| Crystal | Space group | System | Functional | Energy of substitution [eV] |
|---|---|---|---|---|
| Ni<sub>2</sub>B | I4/mcm | sulfur substitutional on boron, substituted fraction x = 1/8 | r2SCAN | 1.3 |